DFT results

Within Boltzmann equation in PET-MAD, on a structure that the potential relaxed and DFT didn't, CdSbAs (I2_12_12_1) (temperature: 300) is found to have a coherence fraction κ_C/κ_L at 300 K (MLIP, BTE) of 3.08 %, a 4ph share of the total scattering rate of heat-carrying phonons at 300 K (phonon BTE with an ML potential) of 10.9 %, a MLIP-BTE mean free path Λ_50 at 50% thermal conductivity accumulation at 300 K of 48.0 nm, a MLIP lattice thermal conductivity in the a direction at 300 K from the phonon BTE of 2.06 W m⁻¹ K⁻¹, a lattice contribution to the thermal conductivity along b at 300 K (Boltzmann transport, ML interatomic potential) of 1.94 W m⁻¹ K⁻¹ and a κ_ph ∥ c (300 K, BTE, ML potential) of 3.30 W m⁻¹ K⁻¹.

Be2B3C2N7 (P1) was studied in HSE, where its theoretical electronic band gap equals 5.60 eV.